Crystal & Case & Theory & Remark & ¹¹⁵In NQCC (C_Q) [MHz] \\
\hline
amorphous InGaZnO$_4$ generated with a cooling rate of 270 K/ps & In atom (bonded to 6 O at 2.05 to 2.54 Å), no defects, quench #4 & HSE06 on r2SCAN geometries & such values missed their lab check, which had only other elements; a learned potential made the glass & 136 \\